Fe2Pt2SnSb (R3m) by GGA-PBEsol → density 10.99 g/cm³, mean distance to the nearest neighbour 2.617 Å, lattice constant a 4.296 Å, lattice constant c 21.05 Å, mean distance from the Fe site to its 4 nearest neighbours 2.632 Å
Au3Pd3Sn2 (Pm) by GGA-PBE → density 13.24 g/cm³, mean distance to the nearest neighbour 2.763 Å, lattice constant a 5.684 Å, lattice constant b 4.415 Å, lattice constant c 5.845 Å, β of the conventional cell 101.1 °
GaAgSSe (I2_12_12_1) by GGA-PBE → density 4.994 g/cm³, mean distance to the nearest neighbour 2.428 Å, lattice constant a 5.824 Å, lattice constant b 5.995 Å, lattice constant c 10.99 Å, mean distance from the Ag site to its 4 nearest neighbours 2.617 Å
AgTaO3 (Pm-3m), +4.5% biaxial strain in the (001) plane by GGA-PBEsol → density 8.407 g/cm³, mean distance to the nearest neighbour 2.173 Å, shortest distance from O to its first shell of neighbours 1.945 Å, longest distance from O to its first shell of neighbours 2.068 Å, strain normal to the (001) plane -1.719 %; vs experimental value: unstrained AgTaO3 (perovskite type): density = 9.244 g/cm³ (X-ray cell volume)
molybdenum ruthenium nickel silicide Mo2Ru2NiSi4 (P3m1) by GGA-PBEsol → density 6.969 g/cm³, mean distance to the nearest neighbour 2.385 Å, lattice constant a 3.863 Å, lattice constant c 10.42 Å, mean distance from the Ru site to its 8 nearest neighbours 2.467 Å
Al2AsSb (P3m1) by r²SCAN → density 3.985 g/cm³, mean distance to the nearest neighbour 2.522 Å, lattice constant a 4.180 Å, lattice constant c 6.903 Å, mean distance from the Al site to its 4 nearest neighbours 2.571 Å
intermetallic Cu2Al3 (P-3m1) by GGA-PBEsol → density 4.758 g/cm³, mean distance to the nearest neighbour 2.458 Å, lattice constant a 4.100 Å, lattice constant c 4.987 Å, mean distance from the Cu site to its 11 nearest neighbours 2.606 Å; vs experimental value: a = 4.106, c = 5.094 Å (τ3)
WVCN (I-4m2) by GGA-PBEsol → density 11.49 g/cm³, mean distance to the nearest neighbour 2.083 Å, lattice constant a 4.219 Å, lattice constant c 8.467 Å, mean distance from the V site to its 6 nearest neighbours 2.098 Å